Calculated properties

| crystal | space group | functional | result |
|---|---|---|---|
| Ta₂Nb₅Sn | I4/mmm, tetragonal | DFT-r2SCAN | elastic constant (C11) 256 GPa; elastic constant (C12) 125 GPa; elastic constant (C13) 146 GPa; elastic constant (C33) 228 GPa; elastic constant (C44) 55.9 GPa; elastic constant (C66) 44.8 GPa |
| LaRh₂B₂N | I4/mmm, tetragonal | DFT-r2SCAN | states at the Fermi level 0.15 per eV per atom |
| YGaTe₂ | R-3m, rhombohedral | r2SCAN+rVV10 | volume 30.7 Å³/atom |
| Fe₅Ga₂B₂ | Cmce, orthorhombic | DFT-r2SCAN | states at the Fermi level per eV per atom of its element (Fe 3d) 0.55; states at the Fermi level per eV per atom of its element (Ga 4s) 0.032; states at the Fermi level per eV per atom of its element (Ga 4p) 0.18; states at the Fermi level per eV per atom of its element (B 2p) 0.17 |
| Fe₆ZnAl | Amm2, orthorhombic | DFT-r2SCAN | net magnetic moment 1.93 μB/atom |
| Rb₂CdPb | Cmcm, orthorhombic | r2SCAN shifted to the HSE06 gap | calculated onset above band gap 0.31 eV; onset of direct absorption at 10 per μm 1.47 eV; direct absorption at 589 nm 76 per μm; efficiency of an ideal solar cell 0.5 μm thick by direct absorption 7.7 % |
| Mn₂Ti₃W(PO₄)₆ | R3, rhombohedral | r2SCAN+U | electrons per atom (filled shells, Mn 3d) 5.1; band centre from the valence band top (filled shells, Mn 3d) -4.01 eV; electrons per atom (filled shells, Ti 3d) 1.9; band centre from the valence band top (filled shells, Ti 3d) -5.52 eV; electrons per atom (filled shells, W 5d) 3.9; band centre from the valence band top (filled shells, W 5d) -2.99 eV |
| W₂MoTe₆ | P-6m2, hexagonal | r2SCAN shifted to the HSE06 gap + SOC | refractive index at 589 nm (across c) 4.70; refractive index at 589 nm (along c) 3.71 |
| Ba2Ni2Zn | R-3m | r2SCAN+rVV10 | mean Bader basin volume (Ba) 42.9 Å³; mean Bader basin volume (Ni) 17.7 Å³; mean Bader basin volume (Zn) 17.7 Å³ |
| Sc₂Cu₃Au | P4mm, tetragonal | DFT-r2SCAN | wavelength (dip in reflectance) 670 nm; reflectance (dip in reflectance) 42 % |
| NaGaGeO₄ | I-4, tetragonal | DFT-r2SCAN | mean electron effective mass 0.42 m_e |
| KLaMo₂O₈ | P-3m1, trigonal | r2SCAN shifted to the HSE06 gap | refractive index at long wavelengths 1.79; electronic permittivity 3.21; refractive index at 589 nm 1.83; birefringence at long wavelengths 0.051; birefringence at 589 nm 0.052; Abbe number 30 |